## anatase (TiO2), Bi_Ti, charge 0, spin 1/2, about D2d symmetry, nucleus: Bi with 6 O at 2.11 to 2.18 Å, part of the defect and with the most spin
HSE06 hybrid DFT results
remark: this charge is never the stable one; the isotropic part lacks core polarization
²⁰⁹Bi hyperfine coupling, principal component smallest in absolute value: 29324 MHz
bismuth-209 hyperfine principal value, middle by magnitude: 29353 MHz
largest-magnitude principal value of the ²⁰⁹Bi hyperfine tensor: 29353 MHz

## c-Si, Bi_Si, charge 0, spin 1/2, about Td symmetry, nucleus: Bi with 4 Si at 2.63 Å, part of the defect, 2.63 Å from the atom with the most spin
HSE06 hybrid DFT results
remark: the cell is far too small for this state; the isotropic part lacks core polarization
²⁰⁹Bi hyperfine coupling, principal component smallest in absolute value: 3286 MHz
bismuth-209 hyperfine principal value, middle by magnitude: 3286 MHz
largest-magnitude principal value of the ²⁰⁹Bi hyperfine tensor: 3286 MHz